Simulation summary

Formula	Case	Method	Remark	Core-level Ga 2p binding-energy shift (relative to its element's mean in the defect-free film) [eV]
amorphous Ga2O3	Ga atom (neighbours O at 1.79, 1.83, 1.86 and 2.03 Å; nearest metal Ga at 3.07 Å; 2.4 Å from the defect) at interstitial H (charge +1; as a hydroxyl; nearest metals Ga at 2.4 Å, Ga at 2.4 Å, Ga at 2.6 Å, Ga at 2.7 Å and Ga at 3.4 Å)	r²SCAN ΔSCF	not checked against measurements; a learned potential made the glass; without the cell's charged background, about 0.2 eV higher per unit of positive charge	0.78
amorphous ternary oxide containing gallium and zinc in a mole ratio of 1 to 2	Ga atom (with a share of the trapped electrons; neighbours O at 1.89, 1.90 and 1.97 Å; nearest metal Zn at 2.47 Å; 3.17 Å from the defect) at interstitial H (charge -1; as a hydroxyl; nearest metals Zn at 2.5 Å, Ga at 2.5 Å, Zn at 2.6 Å, Zn at 2.7 Å and Zn at 3.0 Å)	r²SCAN ΔSCF	not checked against measurements; a learned potential made the glass; metals trap two of the electrons, and in HSE06 such forms are almost never as stable as charge +1; includes a lasting rearrangement of the glass; without the cell's charged background, about 0.2 eV higher per unit of positive charge	-0.71